formula	system	functional	remark	result
α-cristobalite SiO2(101) surface with 4.9 single silanol groups/nm²	reaction O-SiH2(NHtBu)* + H2O2 → O-SiH(NHtBu)(OH)* + H2O (oxidant's insertion; following O-H* + SiH2(NHtBu)2 → O-SiH2(NHtBu)* + tBuNH2; the grafted Si is bonded to one O of the surface), 1.63 nm² surface cell	HSE06-D3(BJ)//r2SCAN+rVV10	-	lowest unoccupied orbital energy of the slab on the vacuum scale after the step, once any gaseous product has left -1.04 eV
H-terminated Si(110) (one H per surface Si atom)	etch step (*Si)(*SiH)2Si• + CH3Cl(g) → (*Si)(*SiH)2SiCl + CH3(g) (the dangling bond taking Cl from CH3Cl), 1.25 nm² supercell	r2SCAN+rVV10	its k-points omit Γ, so the gap may be too wide	lowest unoccupied orbital energy ε_LUMO of the slab relative to E_vac (post-step, any volatile product removed) -3.39 eV